Crystal, System, Theory, Shortest Fe-H distance [Å]
one Fe atom on free-standing monolayer h-BN with a four-atom hole (one N and its three neighbours) whose 6 rim atoms each carry one H, at the transition state for passing through, r²SCAN+rVV10, 2.09